Simulation summary

Formula, Symmetry, Case, Theory, Ionisation energy [eV]
TaNiGa, F-43m, "(110) surface, ending in TaNiGa over TaNiGa, from the bulk band edges", DFT-HSE06, 4.76